bare TiN(100) versus amorphous Al2O3 with 7.2 OH per nm², initial uptake of tricarbonyl(cycloheptatriene)molybdenum with no inhibitor, precursor at 10 Pa
functional: transition-state theory on optB88-vdW//r²SCAN+rVV10 (no better than guessing on published processes)
remark: r2SCAN+rVV10 missed its lab check on sticking probabilities; first steps on ideal surfaces, not a film's selectivity; one patch of a glass that a learned potential made; the slab has a lower form; this approach missed its lab check on selectivity; uptake on TiN(100) may be too high
log₁₀ of the uptake-rate ratio of TiN(100) to Al2O3 at 150 °C: 9.0
log₁₀ of the uptake-rate ratio of TiN(100) to Al2O3 at 250 °C: 8.4
log₁₀ of the uptake-rate ratio of TiN(100) to Al2O3 at 350 °C: 7.3